DFT results

compound	system	functional	remark	mean distance from C to 3 N neighbours (for the defect's C) [Å]	net spin moment [μB]
β-Si3N4	(C_Si + Ge_Si) complex, charge -1, C1 symmetry	r2SCAN	the defect has a further local mode, which wasn't calculated	1.445	1